According to LAK ΔSCF on r2SCAN geometries, an O atom (bonded to 3 Hf at 2.06 to 2.07 Å; 4.1 Å into the amorphous HfO2 from the electrode's outer plane) in a stack of TiN(001)–amorphous HfO2–TiN(001) junction (remark: atoms' shifts narrowly missed their lab check; one small model of the interface; the stack has a lower, rebuilt form; the shift's zero is unsure by a few tenths of an eV) has an E_B − ⟨E_B⟩ for O 1s (average taken in amorphous HfO2, 3–5.5 Å from the metal) of -0.08 eV.
According to DFT-r2SCAN, Sc on In's site in ZnInGaO4 in R3m (ordered model, neutral) has a Sc displacement from the ideal lattice site of 0.02 Å.
At the RPBE level, diffusion of the Al self-interstitial along the (211) twin boundary in θ-CuAl2 (remark: not checked against measurements; the defect's lowest form includes an antisite, and might come apart; may depend on the cell's width) shows an activation energy for migration along [01-1] of 0.97 eV, an in-plane migration barrier perpendicular to [01-1] of 0.97 eV, a lowest-direction migration energy relative to bulk of 0.25 eV and a migration barrier in the easiest direction minus the bulk's, plus the segregation energy of -0.34 eV.
At the RPBE//rev-vdW-DF2 level, MoO2F2* + SiH3* → MoO2F* + SiH3F* on Mo(110) (remark: only an estimate, as no saddle converged) shows an activation energy E_a (reference: reactants adsorbed separately) of 0.72 eV.
According to ωB97X-D3(BJ), gaseous pyrazole⁺ (doublet, cation of: pyrazole) has a minimum Hirshfeld charge on a single CH group of 0.20 e, a maximum Hirshfeld group charge q_max(CH) of 0.30 e, a Hirshfeld charge of the N atom with no attached H of -0.03 e, a q_Hirshfeld(NH group) of 0.29 e, a lowest CH group spin population (Hirshfeld) of -0.03 and a highest spin population of a single CH unit from Hirshfeld analysis of 0.49.
At the PBE0-D3(BJ)//ωB97X-D3(BJ) level, the gas-phase dissociative electron attachment e⁻ + Sn(OMe)2 → Sn(OMe) + OCH3⁻ (remark: not checked against measurements) shows a 0 K thermochemical threshold energy of 1.96 eV.
According to r2SCAN+rVV10, wurtzite Al0.75Sc0.25N containing 8.33 at.% gallium relative to total cations ((0001) film, equibiaxial strain +3%, one SQS realization, cell contents Al32Sc12Ga4N48) has a V per cation of 23.18 Å^3, an axial ratio of 1.463, a ū (cell-averaged internal parameter) of 0.4054 and an in-plane film stress, averaged over the two in-plane directions (tensile > 0) of 9.1 GPa.
According to DFT-PBEsol, the Σ11 (77-1)/(-5-57)[1-10] asymmetric tilt grain boundary in diamond-cubic C (remark: from thin grains and few k-points, so it can be tenths of an eV off; the two grains' band edges are offset, which narrows the gap; a lower structure may exist) has a highest occupied level minus bulk valence band maximum of -0.29 eV and an energy of the lowest empty state relative to the bulk conduction-band edge of -0.34 eV.
According to HSE06 ΔSCF on r2SCAN+rVV10 geometries, a C atom (in C6H16HfN2; bonded to 3 H and N; one of 2 alike) of the adsorbed product of the step N-H* + N-Hf(NEtMe)3* → (N)2Hf(NEtMe)2* + HNEtMe (earlier: Hf(NEtMe)4 binds at N-H and loses NEtMe as HNEtMe) on β-Si3N4(0001) slab terminated by 6.0 NH2 and 6.0 NH per square nanometer of surface (areal coverage of 0.67 per square nanometer) (remark: its lab check passed, but had no case like this; the product may have lower forms) has a binding energy E_b of the carbon 1s level with respect to the vacuum level of the surface without adsorbates (calibrated to one measured line) of 289.67 eV.
At the HSE06 on r2SCAN geometries level, an O atom (bonded to 2 In and 2 Zn at 1.95 to 2.08 Å) in amorphous In-Zn oxide (In:Zn = 1:3) (defect-free, quenched sample 3) (remark: such values missed their lab check; a learned potential made the glass) shows a C_Q(¹⁷O) of 3.75 MHz.
At the r2SCAN+rVV10 level, the reaction Hf(NMe2)4 → Hf(NMe2)3* + NMe2* (Hf(NMe2)4 = tetrakis(dimethylamido)hafnium) at a full inhibitor layer of chlorotrimethylsilane (bound by SiMe3Cl → SiC3H8Cl* + ½ H2; 1.9 per nm²) on clean (0001) surface of ruthenium (slab cell with a surface area of 1.57 nm²) (remark: not checked against measurements; other bonds change too; the inhibitors move aside, over an unknown barrier) shows a reaction energy with the products still adsorbed, referenced to the separated reactants of -2.34 eV.
At the RPBE on rescaled rev-vdW-DF2 geometries level, C_Ti in TiSi2(111) (C54 phase, Si-terminated, site depth 1.8 Å) (c > b > a cell setting, C does not stay on the site when relaxed) (remark: the same calculation in rev-vdW-DF2 missed its lab check on pure metals; the clean surface is partly reconstructed) shows a C-on-Ti formation energy E_form (chemical potentials: gas-phase CH4 − 2 H2 for C, elemental solid for Ti) of 5.28 eV.